Calculated properties

We ran DFT (PBEsol) on a neutral In-on-Y antisite in Y2Zn2In (P4/mbm) (30-atom cell) and found that its electronic density of states near the Fermi level (within about 0.4 eV) is 0.694 states/eV per atom.